low-density amorphous structure of InGaZnO4 at 5.24 grams per cubic centimetre, Ga atom (bonded to 4 O; 3.34 Å from the defect) at an O vacancy holding one H (charge +1; as H on metal; the missing O was bonded to 2 Ga and 1 Zn; nearest metals Ga at 1.7 Å, Zn at 1.8 Å, Ga at 2.8 Å, Zn at 3.4 Å and Ga at 3.7 Å) by HSE06 on r2SCAN geometries (remark: such values missed their lab check; a learned potential made the glass; the structure isn't a minimum in HSE06; includes a lasting rearrangement of the glass) => quadrupole coupling C_Q of ⁷¹Ga 11.0 MHz